At the r²SCAN+rVV10 level, RbAg2PSe4 (No. 121) shows a selenium 4p band centre (filled states only, valence band top at zero) of -3.20 eV.

At the r²SCAN+rVV10 level, KAuNpTe3 (No. 63) shows a neptunium 5f band centre (filled states only, valence band top at zero) of -0.99 eV, a n(Te 5s) per atom summed over filled states of 1.7, a tellurium 5s band centre (filled states only, valence band top at zero) of -10.67 eV, a n(Te 5p) per atom summed over filled states of 4.5 and a tellurium 5p band centre (filled states only, valence band top at zero) of -2.10 eV.

According to r²SCAN+U+rVV10, MnPuI6 (P-31m) has an iodine 5p band centre (filled states only, valence band top at zero) of -1.59 eV.

At the r²SCAN+U level, CsNaNpCl6 (No. 163) shows a chlorine 3p band centre (filled states only, valence band top at zero) of -1.41 eV.

At the r²SCAN level, ThH2S (No. 59) shows a sulfur 3p band centre (filled states only, valence band top at zero) of -2.18 eV.

According to r²SCAN+rVV10, RbNp2SbS8 (No. 8) has an antimony 5s band centre (filled states only, valence band top at zero) of -8.59 eV, a n(Sb 5p) per atom summed over filled states of 2.4, a n(S 3p) per atom summed over filled states of 4.4 and a sulfur 3p band centre (filled states only, valence band top at zero) of -3.04 eV.

At the r²SCAN+rVV10 level, NaLa2CuS4 (No. 63) shows a sulfur 3p band centre (filled states only, valence band top at zero) of -2.41 eV.

According to r²SCAN+rVV10, EuAg2SnSe4 (No. 23) has a tin 5s band centre (filled states only, valence band top at zero) of -9.45 eV, a n(Sn 5p) per atom summed over filled states of 2.1, a n(Se 4p) per atom summed over filled states of 4.7 and a selenium 4p band centre (filled states only, valence band top at zero) of -3.85 eV.

At the r²SCAN level, Ag2Cr3NbS8 (No. 10) shows a sulfur 3p band centre (filled states only, valence band top at zero) of -3.30 eV.

According to r²SCAN, TlHgAs3S6 (No. 14) has an arsenic 4s band centre (filled states only, valence band top at zero) of -10.43 eV, a n(As 4p) per atom summed over filled states of 2.8, a n(S 3p) per atom summed over filled states of 4.5 and a sulfur 3p band centre (filled states only, valence band top at zero) of -2.51 eV.

At the r²SCAN+rVV10 level, KLiThTe3 (No. 11) shows a tellurium 5s band centre (filled states only, valence band top at zero) of -9.74 eV, a n(Te 5p) per atom summed over filled states of 4.7 and a tellurium 5p band centre (filled states only, valence band top at zero) of -1.32 eV.

At the r²SCAN+rVV10 level, ZrSiTe4 (No. 36) shows a tellurium 5p band centre (filled states only, valence band top at zero) of -2.90 eV.

At the r²SCAN+rVV10 level, Ba2CdUS6 (C2/m) shows a uranium 5f band centre (filled states only, valence band top at zero) of -1.27 eV, a n(S 3p) per atom summed over filled states of 4.8 and a sulfur 3p band centre (filled states only, valence band top at zero) of -1.75 eV.

According to r²SCAN+rVV10, Ca6CeTe8 (No. 225) has a tellurium 5p band centre (filled states only, valence band top at zero) of -1.46 eV.

According to r²SCAN+rVV10, ScPSe3S (No. 2) has a sulfur 3p band centre (filled states only, valence band top at zero) of -3.00 eV.

According to r²SCAN, La3BeVS7 (No. 173) has a sulfur 3p band centre (filled states only, valence band top at zero) of -2.43 eV.

According to r²SCAN+rVV10, Rb2Na2ZrTe4 (No. 21) has a tellurium 5p band centre (filled states only, valence band top at zero) of -1.49 eV.

At the r²SCAN+rVV10 level, RbSnBr2Cl (No. 140) shows a bromine 4p band centre (filled states only, valence band top at zero) of -3.75 eV, a n(Cl 3p) per atom summed over filled states of 5.5 and a chlorine 3p band centre (filled states only, valence band top at zero) of -4.05 eV.

At the r²SCAN+rVV10 level, Ba3AlBi3 (No. 64) shows a bismuth 6p band centre (filled states only, valence band top at zero) of -1.38 eV.

At the r²SCAN+rVV10 level, Cs2LiCmCl6 (No. 225) shows a chlorine 3p band centre (filled states only, valence band top at zero) of -1.51 eV.

According to r²SCAN, CeOsP2 (No. 166) has a phosphorus 3p band centre (filled states only, valence band top at zero) of -3.99 eV.

At the r²SCAN+rVV10 level, ZnIn2TeSe3 (No. 1) shows a tellurium 5s band centre (filled states only, valence band top at zero) of -10.65 eV, a n(Te 5p) per atom summed over filled states of 4.5, a tellurium 5p band centre (filled states only, valence band top at zero) of -2.07 eV, a n(Se 4p) per atom summed over filled states of 4.7 and a selenium 4p band centre (filled states only, valence band top at zero) of -2.52 eV.

At the r²SCAN level, CuMg2InS4 (I-42m) shows a sulfur 3p band centre (filled states only, valence band top at zero) of -3.18 eV.

At the r²SCAN+U level, KUCl4 (C2/c) shows a chlorine 3p band centre (filled states only, valence band top at zero) of -3.64 eV.

At the r²SCAN+rVV10 level, Cs2GeSe4 (No. 12) shows a selenium 4p band centre (filled states only, valence band top at zero) of -1.91 eV.

According to r²SCAN+rVV10, Hg2SnCl6 (C2/c) has a chlorine 3p band centre (filled states only, valence band top at zero) of -2.39 eV.

At the r²SCAN level, CsDy2Cu3S5 (No. 63) shows a sulfur 3p band centre (filled states only, valence band top at zero) of -3.35 eV.

At the r²SCAN+U+rVV10 level, LiTlMnCl6 (No. 149) shows a chlorine 3p band centre (filled states only, valence band top at zero) of -2.03 eV.

According to r²SCAN+rVV10, Rb2YbMgSb2 (No. 115) has an antimony 5s band centre (filled states only, valence band top at zero) of -9.41 eV, a n(Sb 5p) per atom summed over filled states of 4.4 and an antimony 5p band centre (filled states only, valence band top at zero) of -2.47 eV.

At the r²SCAN+rVV10 level, Ba2ThS6 (No. 137) shows a sulfur 3p band centre (filled states only, valence band top at zero) of -2.37 eV.

According to r²SCAN, Li3Mn2PaSe6 (C2/m) has a selenium 4p band centre (filled states only, valence band top at zero) of -2.51 eV.

At the r²SCAN+rVV10 level, InSiTe (R-3m) shows a tellurium 5s band centre (filled states only, valence band top at zero) of -11.13 eV, a n(Te 5p) per atom summed over filled states of 4.3 and a tellurium 5p band centre (filled states only, valence band top at zero) of -2.74 eV.